First-principles data

GGA-PBEsol predicts that MgAu2ZnAl (P3m1, trigonal) has an out-of-plane (c-axis) ρλ product of 14.59 10⁻¹⁶ Ω m².
GGA-PBEsol predicts that Ti2Ru5Ir (Amm2) has a room-temperature resistivity of 48 μΩ-cm.
PET-MAD-S 1.6 (machine-learned potential) predicts that InGa4AlN6 (P3m1, trigonal) has a bulk modulus K of 183 GPa.
r²SCAN predicts that Zn2TeSe (P-4m2) has a lattice thermal conductivity at 300 K, averaged over x, y and z of 13.11 W/mK, an in-plane (⊥ c) lattice thermal conductivity at 300 K of 13.28 W/mK, a κL along the c axis at 300 K of 12.77 W/mK and a direction-averaged lattice contribution to the thermal conductivity at 300 K with every element isotopically pure of 13.68 W/mK.
DFT-LDA predicts that GeSi5 (P3m1, trigonal) has a volume of 20 Å³ per atom.
DFT-LDA predicts that TaAuAg (P4/nmm, tetragonal) has a near-Fermi-level density of states (DOS, window half-width ≈ 0.2 eV) of 0.409 states/eV per atom.
r²SCAN+rVV10 predicts that Pb3CdSe3Te (R3m, rhombohedral) has an electron band mass of 0.21 m_0.
GGA-PBEsol gives ilmenite-type CaPbO3 a heat of formation of -1.8 eV per atom.
HSE gives La2NiCu (Amm2) a near-Fermi-level density of states (DOS, window half-width ≈ 0.2 eV) of 0.765 states/eV per atom, a Fermi-surface average of vF of 3.496 10⁵ m/s, a Hill shear modulus of 9.81 GPa, a Hill-averaged Young's modulus of 27.49 GPa, a ν (Hill average) of 0.401 and an isotropic aggregate VP of 2.963 km/s.
HSE gives Cs2TlInBr4 (P2/m) a computed VBM–CBM gap of 3.4 eV.
GGA-PBEsol gives Hf4Nb4MgIn (Cmmm, orthorhombic) a bulk modulus K of 114 GPa.
r²SCAN predicts that YTiNbIr2 (I-4m2, tetragonal) has a volume of 20 Å³ per atom.
GGA-PBEsol predicts that MgInAlO4 (R3m, rhombohedral) has a hole effective mass mh* harmonically averaged over directions of 2.544 m_0, a Hill shear modulus of 66.99 GPa, a Hill-averaged Young's modulus of 177.2 GPa, a single-crystal elastic constant C11 of 255.7 GPa and a single-crystal elastic constant C12 of 133.1 GPa.
r²SCAN gives ScInOSe2 (P4/nmm, tetragonal) a near-Fermi-level density of states (DOS, window half-width ≈ 0.2 eV) of 0.277 states/eV per atom.
GGA-PBEsol predicts that ordered In0.25Al0.75P0.5As0.5 (Amm2, orthorhombic) (+2.4% uniaxial strain parallel to [100]) has a computed minimum direct band gap of 1.226 eV.
PBEsol+DMFT gives TiWCN (Amm2) a largest local d moment surviving at long times in the paramagnet of 0.219 μ_B, a maximum instantaneous local moment of a d shell of 1.513 μ_B and a quasiparticle mass enhancement factor m*/mb of 1.174.
revTPSS gives TiTaCr4 (F-43m) a near-Fermi-level density of states (DOS, window half-width ≈ 0.2 eV) of 0.613 states/eV per atom.
r²SCAN gives Sc2ZrIn (P4/mmm) a volume of 23 Å³ per atom.
DFT-LDA gives ordered NaBeSb0.5As0.5 (P-6m2, hexagonal) ((1,1) superlattice) an electron band mass of 0.44 m_0.
r²SCAN gives GeSi3C4 (P-4m2) (-3% uniaxial strain along [001]) a static k value of 10.
PET-MAD-S 1.6 (machine-learned potential) gives ordered Hg0.2Cd0.8Se (R3m, rhombohedral) a bulk modulus K of 48 GPa.
HSE06+D3 gives rhombohedral Bi2Te3 (R-3m, rhombohedral) (-1.2% uniaxial strain parallel to [1-100]) a computed VBM–CBM gap of 0.9 eV. Experimentally, unstrained Bi2Te3 (R-3m) has a band gap of 0.14 eV (298 K, indirect).
r²SCAN-L gives MnZnSn (P4/nmm, tetragonal) (remark: not the ground state; doubtful: it includes the strain energy of another functional's geometry) a heat of formation of -0.1 eV per atom.
r²SCAN+SOC predicts that ordered Mo0.375W0.625 (I-4m2, tetragonal) (fixed Nb3W5 cell) has a near-Fermi-level density of states (DOS, window half-width ≈ 0.2 eV) of 0.453 states/eV per atom.